First-principles data

* Ru2Si (space group Pnma), 0.2 at.% excess Ru: r²SCAN + dilute-defect thermodynamics (remark: this method missed its lab check on diffusion in compounds; a lower path may exist) Q_eff ∥ a (300 °C, Ru antisite-vacancy pair, formation + migration) 5.15 eV, Q_eff ∥ a (300 °C, Si antisite-vacancy pair, formation + migration) 5.16 eV, total effective activation energy along a for diffusion by vacancy pairs (divacancies) at 300 °C, formation plus migration 5.25 eV, Q_eff (E_f + Em) for diffusion via Ru interstitials, ∥ a, 300 °C 4.42 eV, Q_eff (E_f + Em) for diffusion via Si interstitials, ∥ a, 300 °C 4.70 eV